compound & space group & case & theory & remark & result \\
\hline
bare Cu(111) & - & reaction HfCp2Cl2 → Hf(C5H5)Cl2* + C5H5* (HfCp2Cl2 = dichlorobis(cyclopentadienyl)hafnium), 0.88 nm² cell & r2SCAN+rVV10 & crowded by its periodic images; the saddle covers only part of the step & Bader charge of the reacting Hf atom at the transition state 2.04 e \\
O$_{2}$ adsorbed on clean Ge(100)-(2×2), primitive cell, buckled dimers & - & molecular adsorption, coverage 0.78 nm⁻² & HSE06-D3//r2SCAN+rVV10 & the same calculation in r2SCAN+rVV10 missed its lab check; at best metastable, as a reacted form is lower in r2SCAN+rVV10 & adsorbate binding energy E$_{b}$ (more negative = stronger binding) -1.46 eV \\
bare Cu(111) vs. a-SiO$_{2}$ (4.1 OH/nm²) & - & initial uptake of trimethylaluminium with no inhibitor, at 10 Pa precursor & transition-state theory on rev-vdW-DF2//r2SCAN+rVV10 (no better than guessing on published processes) & this method missed its lab check on sticking probabilities; first steps on ideal surfaces, not a film's selectivity; one patch of a glass that a learned potential made; the limits are for a further step that takes 1 s or no time; the slab has a lower form; this approach missed its lab check on selectivity; uptake on Cu(111) may be too high & lower limit of log10 of the uptake-rate ratio Cu(111)/SiO$_{2}$ at 150 °C -7.6; lower limit of log10 of the uptake-rate ratio Cu(111)/SiO$_{2}$ at 250 °C -7.1; lower limit of log10 of the uptake-rate ratio Cu(111)/SiO$_{2}$ at 350 °C -6.6; upper limit of log10 of the uptake rate on Cu(111) over that on SiO$_{2}$ at 150 °C 0.0; upper limit of log10 of the uptake rate on Cu(111) over that on SiO$_{2}$ at 250 °C -0.1; upper limit of log10 of the uptake rate on Cu(111) over that on SiO$_{2}$ at 350 °C -0.5 \\
NiAl & Pm-3m & Hf on Ni's site at the antiphase boundary on (110), with a shift of 1/2[1-11], after sliding sideways from the ideal structure & r²SCAN & not checked against measurements & ΔE$_{seg}$ (site adjacent to the fault plane, nearest position, negative = segregation favored) -0.835 eV \\
amorphous Al$_{2}$O$_{3}$ surface bearing 7.2 OH groups per nm² & - & reaction O-H* + MoOCl4 → O-MoOCl3* + HCl at a full inhibitor layer of acetic acid (bound by AcOH + OH* → C2H3O2* + H2O; 5.4 per nm²), less one molecule per cell,, A = 1.11 nm² per cell & optB88-vdW//r2SCAN+rVV10 & not checked against measurements; a surface atom is drawn up, over an unknown barrier; one patch of a glass that a learned potential made; the reference layer relaxed to a lower form; the slab has a lower form & reaction energy from the separated reactants to the adsorbed products 0.40 eV; net reaction energy with reactants and products at infinite separation 0.59 eV \\
the reaction BO* → B* + O* on Rh(211) & - & - & rev-vdW-DF2 & this method missed its lab check & transition-state energy relative to the adsorbed reactant 1.77 eV \\
the reaction Ru(cyclo[CH2CHCHCHCHCH])* → Ru* + cyclo[CH2CHCHCHCHCH]* on Ru(10-15) & - & - & harmonic transition-state theory on rev-vdW-DF2 & this method missed its lab check on barriers; DFT didn't follow the whole path & log10(k$_{f}$/s⁻¹) at 200 °C 1.4; log10(k$_{f}$/s⁻¹) at 300 °C 3.4; log10(k$_{f}$/s⁻¹) at 400 °C 4.7; lg(k$_{rev}$/s⁻¹) at 300 °C, site-normalised, unit coverages 3.3 \\
CH$_{3}$CHCH$_{2}$ adsorbed on Si-terminated PtSi(011) (axes b < a < c) & - & - & optB88-vdW//rev-vdW-DF2 & the same calculation in rev-vdW-DF2 missed its lab check on binding energies & adsorption free energy in the harmonic approximation at 200 °C and 10 Pa -0.34 eV; adsorption free energy in the harmonic approximation at 300 °C and 10 Pa -0.07 eV; adsorption free energy in the harmonic approximation at 400 °C and 10 Pa 0.20 eV \\